First-principles data

Q: What does optPBE-vdW give for a neutral Al vacancy in Ti2NiAl (I4/mmm) (32-atom cell)?
A: The DOS near E_F (about ±0.4 eV) is 1.112 states/eV per atom.

Q: What does WC give for the (100) surface of TiSiSb (P4/nmm) (10.8 Å film) (remark: doubtful: it includes the strain energy of another functional's geometry)?
A: The E_surf is 1.59 J m-2.